First-principles data

Task: estimate the optB86b-vdW on r2SCAN geometries result for a silver atom occupying a carbon lattice site (Ag_C) in titanium carbide (#225) (chemical-potential range limited by precipitation of the pure elements or by vacancies forming spontaneously, without other compounds as competing phases) (remark: not checked against measurements).
Answer: solution energy (Ti-rich, Ag from bulk Ag) 4.23 eV and solution energy (C-rich, Ag from bulk Ag) 5.09 eV

Q: What does RPBE on rescaled r2SCAN geometries give for the bound vacancy–nitrogen pair in ruthenium (#194) (N coordinated by 3 Ru, vacancy formation energy included, N referenced to gas-phase N₂) (remark: not checked against measurements)?
A: The solution energy (without zero-point energy) is 3.57 eV and the solution energy (with zero-point energy from r2SCAN) is 3.59 eV.

Task: estimate the optB86b-vdW on r2SCAN geometries result for a silicon interstitial defect (Siᵢ) in titanium (#194) (remark: not checked against measurements).
Answer: solution energy (against bulk Si) 0.85 eV

Task: estimate the PBEsol on rescaled r2SCAN geometries result for interstitial O in Ti5Si3 (P63/mcm) (most stable site, O next to 6 Ti, O taken from O2 gas) (remark: not checked against measurements).
Answer: solution energy (without zero-point energy) -5.70 eV and solution energy (with zero-point energy from r2SCAN) -5.68 eV

Q: What does r2SCAN+rVV10 give for one CO2 molecule in organosilicate glass (SiCOH) with CH3/Si = 1/3 (Si₃₀C₁₀O₅₅H₃₀ model) (most stable site in a single supercell, center 3.04 Å from the nearest unperturbed host atom, shortest guest–host distance d(O–H) = 2.82 Å) (remark: not checked against measurements; the glass is a bond-switching model)?
A: The solution energy (from the free gas, negative if bound) is -0.42 eV and the zero-point correction to the solution energy is 0.01 eV.

Task: estimate the RPBE on rescaled r2SCAN geometries result for a chlorine interstitial defect (Clᵢ) in palladium (#225) (most favorable position, Cl 6-fold coordinated by Pd, with respect to Cl in gaseous Cl₂) (remark: not checked against measurements; run without spin, though r2SCAN would give the crystal moments).
Answer: solution energy (without zero-point energy) 3.36 eV and solution energy (with zero-point energy from r2SCAN) 3.41 eV

Q: What does r2SCAN+rVV10 give for one Kr atom in hydrogenated amorphous SiC with 42 atomic percent hydrogen (simulated as Si₄₀C₄₄H₆₀) (most stable site in a single supercell, center 2.27 Å from the nearest unperturbed host atom, shortest guest–host distance d(Kr–H) = 2.40 Å) (remark: not checked against measurements; the glass is a bond-switching model)?
A: The solution energy (from the free gas, negative if bound) is 0.22 eV and the zero-point correction to the solution energy is 0.02 eV.

Q: What does PBEsol on rescaled RPBE geometries give for the bound vacancy–fluorine pair in cobalt (#225) (ferromagnetic phase, 9 Co in the first shell of F, counting vacancy creation, F₂ gas as the fluorine source) (remark: not checked against measurements)?
A: The solution energy (without zero-point energy) is 0.85 eV and the solution energy (with zero-point energy from RPBE) is 0.85 eV.